rev-vdW-DF2 gives cyclo[CH2CHCHCHCHCH] adsorbed on Ru(10-15) (remark: this method missed its lab check) a ΔE_form (ref. CH4(g) and H2(g)) of 3.74 eV.